BaPdGe<sub>2</sub>As (I4mm) by r²SCAN → density 7.02 g/cm³, cohesive energy 4.01 eV/atom, states at Fermi level 0.21 per eV per atom